Computed values

a free-standing (210) slab of antipolar orthorhombic (Pbca) HfO2 with 7 cation layers (clean slab, indexed to a 10.0 × 5.2 × 5.0 Å bulk cell) was studied in one-shot HSE06 on r2SCAN+rVV10 orbitals and geometries (remark: not checked against measurements; the k-mesh can miss a band edge), where its E_EA from the bulk CB edge on the high-vacuum-level side of the film equals 1.08 eV and its E_ea relative to the bulk conduction-band edge (face with the lower vacuum energy) equals 0.97 eV.
Within HSE, a Ta interstitial defect in w-AlN (remark: a lower state may be missing; the guest may have taken a host atom's site; spin-orbit coupling matters here, and is left out; less sure for a partly filled d or f shell; an unsure finite-size correction; the host's gap may be too narrow; this method missed its lab check) is found to have a (4+/5+) transition level above the valence band of 1.46 eV and a (4+/5+) transition level below the conduction band of 4.14 eV.
Within ωB97M-V//r2SCAN+rVV10, the reaction Zn* + 2 F* + SiI4(g) → Zn vacancy + ZnFI(g) + SiFI3(g) at a top Zn atom (originally bonded to 5 F) on ZnF2(110) slab (surface area of 1.65 nm² per cell) (remark: r2SCAN+rVV10 missed its lab check on which materials etch) is found to have an overall energy of reaction per atom etched of 2.31 eV.
Within PBEsol on r2SCAN+rVV10 geometries, rutile TiO2 ((110) film at +0.5% biaxial strain, space group Imma, the ideal rutile cell's axes a ≤ b) (remark: this method missed its lab check; its symmetry isn't settled) is found to have a clamped-ion permittivity ε_∞,a of 7.33, a clamped-ion permittivity along the b axis of 7.33 and a high-frequency dielectric constant along c of 8.81.
Within transition-state theory on r2SCAN+rVV10, the reaction C5H9O2* → C4H9* + CO2 at a full inhibitor layer of pivalic acid (bound by tBuCOOH → C5H9O2* + ½ H2; 3.8 per nm²) on bare Ru(0001) (1.57 nm² cell) (remark: this method missed its lab check on layers' densities and losses; a higher saddle may lie on the way; other bonds change too; with estimated vibrations) is found to have a forward activation energy from the Arrhenius equation at 250 °C of 1.44 eV, a log10 of the forward-reaction A-factor (in 1/s) at 250 °C of 13.2, a log10[k₊ (s⁻¹)] for the forward reaction at 250 °C of -0.6 and a log10(k_−1/s⁻¹) for the reverse step at 250 °C of 8.6.
the gas-phase reaction RuH2(CO)4 + NH3 → RuH(NH2)(CO)4 + H2 was studied in r2SCAN-D4//PBE0-D3(BJ) (remark: not checked against measurements), where its ΔH_rxn at 298 K equals 90.9 kJ mol⁻¹.
Within r²SCAN, oxygen interstitial in a-In2O3 (site whose q = 0 relaxed structure is a peroxide, In–O distances 2.15 and 2.40 Å to one O and 2.20, 2.23 and 2.26 Å to its partner) (remark: a learned potential made the glass; not checked against measurements, and a related check on crystals missed; a single hole may be bound too weakly; one site in one model) is found to have an effective U of the defect of -0.54 eV.
wurtzite-type Al0.75Sc0.25N with gadolinium substituted on 4.17% of the cation sites (cell relaxed to zero stress, single Al34Sc12Gd2N48 SQS, all units switched together via the layered hexagonal phase) was studied in r2SCAN+rVV10 (remark: not checked against measurements), where its ferroelectric switching energy barrier equals 142.6 meV per formula unit and its energy of the polarization-reversed state with respect to the starting state, for a fixed dopant arrangement equals 8.8 meV per formula unit.
Within HSE06 (relaxed in HSE06), interstitial O in amorphous In-Ga-O with an In/Ga atomic ratio of 1/2 (at a site where it relaxes in charge state 0 to a peroxide ion, with O–Ga bonds of 1.91 and 1.94 Å on one O and 1.99 and 2.03 Å on the other) (remark: a learned potential made the glass; not checked against measurements, and a related check on crystals missed; the RPA puts such levels lower in energy; one site in one model) is found to have a (2-/0) transition level below the conduction band of 1.05 eV.
The reaction Al (adatom) + Si (top layer) → Al (top layer) + Si (adatom) (an adatom's exchange into the top layer) on clean Si(001)-(2×1) under −3.0% biaxial strain (A = 2.22 nm² per surface cell) was studied in rev-vdW-DF2//r2SCAN+rVV10 (remark: not checked against measurements), where its reaction energy (negative = exothermic) equals 0.34 eV.
Within r2SCAN+rVV10, an isolated slab with 6 metal-atom layers built from bulk P42/nmc ZrO2 in the (110) orientation (HF adsorbed on both surfaces at 1 per 26 Å² each, indexed to lattice parameters 3.6, 3.6 and 5.2 Å) (remark: not checked against measurements; it may have no barrier to the lower form; only metastable) is found to have a percent change in the distance between cation planes 1 and 2 with respect to the bulk (counting inward from each surface and averaging the two) of 2.5 %, a percent change in the distance between cation planes 2 and 3 with respect to the bulk (counting inward from each surface and averaging the two) of -0.1 % and a percent change in the distance between cation planes 3 and 4 with respect to the bulk (counting inward from each surface and averaging the two) of 0.6 %.
the splitting of surface-bound SiH3N(CH3)2 into surface-bound SiH2N(CH3)2 and one hydrogen adatom on the silicon/titanium-terminated (131) face of C54 TiSi2 (a-axis shortest, c-axis longest) was studied in RPBE//rev-vdW-DF2 (remark: the top lies below the separated reactants or products), where its activation barrier relative to the adsorbed reactant equals -0.01 eV and its E_a,app (from the gas-phase reactant) equals -0.64 eV.